Simulation summary

| Crystal | Case | Theory | Remark | Result |
|---|---|---|---|---|
| H_i defect in amorphous Ga-Zn oxide, cation ratio Ga:Zn = 2:1 | 32 sampled electron trap sites, E_F at the CBM | hybrid DFT (HSE06) | a learned potential made the glass | fraction of sites with stable charge state +1 75 %; fraction of sites with stable charge state -1 25 % |
| monoclinic zirconia | chlorine-vacancy pair (ClO–VO), +3 charge state, on the oxygen site with 3 zirconium neighbors between 2.05 and 2.16 Å | DFT (r2SCAN) | - | O Bader charge (one atom, 4.0 Å from the defect center) -1.33 e; O Bader charge (one atom, 4.1 Å from the defect center) -1.31 e; O Bader charge (one atom, 4.2 Å from the defect center) -1.33 e; O Bader charge (one atom, 4.8 Å from the defect center) -1.33 e |